Computed values

PBEsol predicts that inverse Heusler Fe₂CoGe (remark: without LO-TO splitting) has a top zone-centre optical mode of 265 cm-1.
rev-vdW-DF2 predicts that Sb₄O₃ (#166) has a mean atomic volume of 20 Å³ per atom.
PBEsol predicts that YZnPb (#194) has an enthalpy of formation of -0.5 eV/atom.
PBEsol gives ZnGeO₃ ilmenite (biaxially strained by -2.25% in the (11-20) plane, cell otherwise fixed) a theoretical direct gap E_g,dir of 2.799 eV.
LDA gives InAlTe2 (Cm) a theoretical direct gap E_g,dir of 0.528 eV.
In the lab, SrMoO4 (I41/a) at ambient pressure shows a refractive index of 1.91 (at 589 nm). HSE06+BSE predicts that scheelite-type SrMoO₄ (#88) (at a pressure of 8 GPa) has a binding energy E_b of the lowest-energy direct exciton of 1.561 eV, an energy of the lowest optically active exciton of 4.056 eV and a 589 nm refractive index with excitonic contributions included of 2.019.
HSE12s+SOC predicts that YTaN₂O (#99) (at a pressure of 10 GPa) has an elastic-constant Debye temperature T_D of 431.5 K.
rVV10 predicts that C₂₆H₁₆O₂ (#14) ((010) biaxial strain, ε = +3%) has an electron effective mass m* of 1.99 m_e.
PBEsol predicts that BaHSeI (#186) (constrained to the BaHSI lattice) has a theoretical direct gap E_g,dir of 3.184 eV.
r2SCAN gives a sheet of ZnCl2 (-0.75% biaxial strain in its plane) (remark: without LO-TO splitting) a top zone-centre optical mode of 284 cm-1.
HSE06+D3(BJ) gives YBrClI (#2) an electron effective mass m* of 1.11 m_e.
HSE06 gives Cd3Mg2STe4 (Cm) (remark: doubtful: the result may have an error that comes from the set-up or the analysis) an average distance from the Mg site to the atoms in its nearest-neighbour shell of 2.716 Å.